Simulation summary

Calculations on NiGe (space group P2_13) with DFT (PBEsol) yield a longitudinal wave speed cL in a polycrystal of 4.912 km s⁻¹, an aggregate shear-wave velocity VS of 2.127 km s⁻¹ and a Debye temperature ΘD from the average sound velocity of 307.0 K. With DFT (PBEsol), we obtain for Ba2ZnSeO6 (space group Fm-3m) a longitudinal wave speed cL in a polycrystal of 5.604 km s⁻¹, an aggregate shear-wave velocity VS of 2.972 km s⁻¹ and a Debye temperature ΘD from the average sound velocity of 425.7 K. With DFT (PBEsol), we obtain for SrLa2Al2 (space group Cmmm) a longitudinal wave speed cL in a polycrystal of 3.456 km s⁻¹, an aggregate shear-wave velocity VS of 1.992 km s⁻¹ and a Debye temperature ΘD from the average sound velocity of 205.3 K. With PBEsol+U, we obtain for NaZnCdGaO4 (space group I-4) a longitudinal wave speed cL in a polycrystal of 5.065 km s⁻¹, an aggregate shear-wave velocity VS of 2.311 km s⁻¹ and a Debye temperature ΘD from the average sound velocity of 327.1 K.